{"compound": "Al2Sc", "space_group": "Fd-3m", "system": "off-center C on Al's site", "method": "RPBE + defect scattering theory", "remark": "not checked against measurements", "Δρ_0/c in the dilute limit [μΩ cm per at.%]": 23.7}
{"compound": "Ta", "space_group": "Im-3m", "system": "Ti on Ta's site", "method": "LAK + defect scattering theory", "remark": "spin-orbit coupling would change it", "Δρ_0/c in the dilute limit [μΩ cm per at.%]": 0.639}